First-principles data

C on B's site next to a vacancy of B in h-BN in P63/mmc (at the measured lattice, charge -2, C1 symmetry, atom: the defect's C, with 3 N as neighbours) was studied in r2SCAN, where its single-atom (Einstein) wavenumber (stiffest axis, with all other atoms held) equals 1309 cm-1, its single-atom (Einstein) wavenumber (middle axis, with all other atoms held) equals 1020 cm-1 and its single-atom (Einstein) wavenumber (softest axis, with all other atoms held) equals 686 cm-1.
Within PBEsol, Co single adatom on one-layer WS2, 1.5% biaxial stretch (remark: the same calculation in r2SCAN+rVV10 missed its lab check on barriers) is found to have a hopping diffusion barrier in the easiest direction of 0.936 eV.
columbium in Im-3m, No. 229 (under (110)[1-10] shear, all other stress components relaxed) was studied in RPBE (remark: past the first instability in r2SCAN), where its true shear stress (at 24.5% shear strain) equals 8.16 GPa.
Within RPBE//r²SCAN+rVV10, the removal of one surface atom as Ir(g) on O-adsorbed Ir(111) (θ = 3.9 O/nm², initially adsorbate-free surface) (surface unit cell of 0.76 nm²) (remark: not checked against measurements; an upper bound) is found to have a removal energy (at the easiest site found, with any ligands taken from the surface) of 7.45 eV.